Simulation summary

[r2SCAN-D4//PBE0-D3(BJ)] the gas-phase reaction Ir(MeCp)(C2H4)2 → Ir(MeCp)(C2H4) + C2H4 (remark: not checked against measurements): bond dissociation energy at 298 K (as an enthalpy) = 203.8 kJ/mol
[r2SCAN+rVV10] wurtzite-structure GaN containing 25 at.% zinc and 8.33 at.% tungsten relative to total cations, zero stress, one Ga32Zn12W4N48 special quasirandom structure (SQS), single-domain (remark: not checked against measurements; the gap is narrow, which makes responses unsure): piezoelectric tensor element e33 = 0.75 C/m², piezoelectric tensor element e31 = -0.29 C/m², piezoelectric tensor element e15 = -0.23 C/m², piezoelectric modulus e31,f of a laterally clamped film = -0.52 C/m²
[r2SCAN with spin–orbit coupling] Ba [Fm-3m], r2SCAN structure (remark: the lattice has imaginary phonons at 295 K in one or more functionals): specific Sharvin conductance, (001) plane = 0.186 ×10¹⁵ S/m², specific Sharvin conductance, (110) plane = 0.187 ×10¹⁵ S/m², specific Sharvin conductance, (111) plane = 0.177 ×10¹⁵ S/m²
[harmonic transition-state theory on rev-vdW-DF2] elementary step SiHN(C(CH3)(NCH3))(CH3)* → SiH* + Me-amd* on the (10-15) surface of ruthenium, Me-amd: N,N'-dimethylacetamidinate (remark: this method missed its lab check on barriers; a lower path, on which other bonds change too, may exist): log10 of the forward rate constant in s⁻¹ at 200 °C = 4.5, log10 of the forward rate constant in s⁻¹ at 300 °C = 6.1, log10 of the forward rate constant in s⁻¹ at 400 °C = 7.2, log10 kb (s⁻¹ per site, unit coverages) at 300 °C = -0.5
[DFT (r2SCAN)] interstitial hydrogen in amorphous indium gallium zinc oxide (In:Ga:Zn = 3:2:1), charge state +1, OH group bound to Zn (1.95 Å) and Ga (1.99 Å) through O, H···O distance to the next O 1.97 Å (remark: a learned potential made the glass; this method's wavenumbers just missed their lab check): harmonic O-H stretching frequency = 3568 cm⁻¹, oxygen–hydrogen bond length = 0.972 Å, q_Bader(H) = 0.57 e
[harmonic transition-state theory on RPBE//rev-vdW-DF2] formation of Al(C2H5)2* and C2H5* from Al(C2H5)3* on the Al-terminated (100) face of RuAl precoated with aluminum at 14.9 at./nm², lateral cell area: 1.07 nm² (remark: the layer is metastable; no saddle, as the path falls straight to the products; may be too fast, as any rise to the separated fragments isn't counted): log10 of the reactive sticking probability at 300 °C = -4.8
[HSE06-D3//r2SCAN+rVV10] WCl5 adsorbed on a free monolayer of MoS2, coverage 0.72 per nm², intact (remark: not checked against measurements): E_slab+ads − E_slab − E_ads,free = -0.80 eV
[ωB97M-V//ωB97X-D3(BJ)] the gas-phase dissociation SnMe(NH2)2⁻ → Sn(NH2)2 + CH3⁻ (remark: not checked against measurements): energy of dissociation at 0 K = 2.61 eV
[r2SCAN+rVV10] adsorbate-free GaN(10-10), etch step *NH + HBr(g) → Br (on 1 Ga) + *NH-H (HBr splitting its H-Br bond; once the site has reacted with 1 HBr), 0.99 nm² slab model (remark: charges from the smooth valence density): total Bader charge of the gas-derived atoms at the transition state = -0.02 e, sum of the Bader charges of the atoms from the gas phase (products adsorbed) = -0.09 e
[r2SCAN with semicore states] amorphous InZnO_x (In/Zn = 1/1), O atom (bonded to 2 In and 2 Zn at 1.95 to 2.48 Å), quenched structure 3, no defects (remark: such values missed their lab check; a learned potential made the glass): nuclear quadrupole coupling constant C_Q of ¹⁷O = 5.69 MHz
[binary-encounter-Bethe (BEB) theory on Hartree-Fock orbitals with an ωB97M-V threshold] gaseous ZnMePh, name: methyl(phenyl)zinc (remark: not checked against measurements): total electron-impact ionization cross section at 10 eV = 0.426 Å², total electron-impact ionization cross section at 12 eV = 1.44 Å², total electron-impact ionization cross section at 15 eV = 3.36 Å², total electron-impact ionization cross section at 20 eV = 7.19 Å², total electron-impact ionization cross section at 30 eV = 12.7 Å², total electron-impact ionization cross section at 50 eV = 17.4 Å²
[RPBE at r2SCAN's lattice] monoclinic HfO2 [P21/c], Sn on Hf's site next to interstitial H, charge +1, C1 symmetry, local vibrational mode: the highest of 2, mainly a stretch of O-H: harmonic vibrational wavenumber = 3446 cm⁻¹
[DFT-PBEsol] Ba2TiO4 [Cmcm] (remark: the same calculation in r2SCAN+rVV10 missed its lab check; functionals disagree over twofold along one direction; functionals give different space groups): static relative permittivity (at 0 K) = 99.0
[ωB97M-V//ωB97X-D3(BJ)] gas-phase dissociative ionization e⁻ + WO2Et2 → W(O)Et2⁺ (rearranged) + O + 2 e⁻ (remark: not checked against measurements): thermochemical threshold Eth(0 K) = 14.00 eV
[CCSD(T)//ωB97X-D3(BJ)] the gas-phase ion-pair formation e⁻ + In(NHMe) → In⁺ + NHMe⁻ + e⁻ (remark: not checked against measurements): thermochemical threshold Eth(0 K) = 8.05 eV
[LAK] Nb [Im-3m] (remark: not checked against measurements): combined area of the spin-up and spin-down Fermi surfaces = 76.1 Å⁻², ⟨vF⟩ = 6.91 ×10⁵ m/s, DOS at EF = 1.37 states/(eV atom)